amorphous oxide of Ga and Zn in the atomic ratio 2:1, O atom (bonded to 2 Ga and 1 Zn; 2.79 Å from the defect) at an O vacancy holding one H (charge +1; as H on metal; the missing O was bonded to 3 Ga; nearest metals Ga at 1.9 Å, Ga at 2.4 Å, Ga at 2.6 Å, Ga at 3.0 Å and Zn at 3.3 Å)
functional: DFT (r2SCAN)
remark: such values missed their lab check; a learned potential made the glass; includes a lasting rearrangement of the glass
oxygen-17 quadrupolar coupling C_Q: -4.24 MHz
electric field gradient asymmetry parameter: 0.85

amorphous InGaZnO4, O atom (bonded to 3 In and 1 Zn; 3.14 Å from the defect) at an O vacancy holding one H (charge +1; as H on metal; the missing O was bonded to 2 In and 1 Zn; nearest metals In at 2.0 Å, In at 2.2 Å, Zn at 2.6 Å, Ga at 3.4 Å and Ga at 3.6 Å)
functional: LAK on r2SCAN geometries
remark: such values missed their lab check; a learned potential made the glass; includes a lasting rearrangement of the glass
oxygen-17 quadrupolar coupling C_Q: -0.89 MHz